DFT results

compound & case & functional & remark & result \\
\hline
the reactant complex of the gas-phase reaction WCl5 + HOSiH2OSiH2OH → W(OSiH2OSiH2OH)Cl4 + HCl & doublet; path: proton relay through the neighboring OH; second reactant: a molecular model of a pair of neighbouring silanols; surface modeled: silica & ωB97X-D3(BJ) & - & r_W–Cl (bond cleaved in the reaction) 2.32 Å; Mayer bond order (MBO) of the W–Cl bond cleaved during the reaction 1.03; H-O distance (shorter bond that the reaction breaks) 0.96 Å; H-O Mayer bond order (shorter bond that the reaction breaks) 0.94; H-O distance (longer bond that the reaction breaks) 0.99 Å; H-O Mayer bond order (longer bond that the reaction breaks) 0.83 \\
InGaZnO$_4$ in a low-density amorphous state at 4.75 g/cm³ & O atom (bonded to 1 In, 1 Ga and 1 Zn; 3.03 Å from the defect) at interstitial H (charge -1; as H on metal; nearest metals Ga at 1.6 Å, In at 2.6 Å, Zn at 2.7 Å, In at 3.4 Å and Ga at 3.6 Å) & HSE06 on r2SCAN geometries & such values missed their lab check; a learned potential made the glass; usually not the lowest form at this charge & nuclear quadrupole coupling constant C_Q of ¹⁷O 5.21 MHz \\
In-Ga-Zn oxide (amorphous, 2:2:1 metal atomic ratio) & O atom (bonded to 1 In, 2 Ga and 1 Zn at 1.87 to 2.22 Å), pristine, quenched model 5 & r²SCAN & such values missed their lab check; a learned potential made the glass & nuclear quadrupole coupling constant C_Q of ¹⁷O -2.07 MHz; asymmetry parameter η of the electric field gradient tensor 0.40 \\
bare Cu(111) & reaction [C4H9S]* + Hf(NEtMe)4 → NEtMe* + [C4H9S]Hf(NEtMe)3* (Hf(NEtMe)4 = tetrakis(ethylmethylamido)hafnium) at a full inhibitor layer of butanethiol (bound by BuSH → C4H9S* + ½ H2; 6.1 per nm²), 1.48 nm² cell, gas at 10 Pa & transition-state theory on rev-vdW-DF2//r2SCAN+rVV10 & not checked against measurements; a higher saddle may lie on the way; a product has no bond to the surface, and might desorb; a surface atom is drawn up, over an unknown barrier; an inhibitor lifts off the surface, over an unknown barrier; from a constrained structure, not a true saddle; the product can fall back, so it assumes a further step that takes 1 s; the separated products may be too high; with estimated vibrations & base-10 logarithm of the per-site net rate in s⁻¹ at 150 °C, assuming no competing reactions -35.5; base-10 logarithm of the per-site net rate in s⁻¹ at 250 °C, assuming no competing reactions -31.9; base-10 logarithm of the per-site net rate in s⁻¹ at 350 °C, assuming no competing reactions -29.4 \\